PBEsol gives perovskite SrTiO3 with 1 In and 1 Ta both substituting for Ti per 4 formula units (most favorable arrangement found, cell and ions relaxed, space group P1, referred to pseudo-cubic axes a ≤ b ≤ c) (remark: the same calculation in PBEsol on the r2SCAN+rVV10 structure missed its lab check) an optical permittivity along a of 5.10, an optical permittivity along b of 5.12 and an optical permittivity along c of 5.17.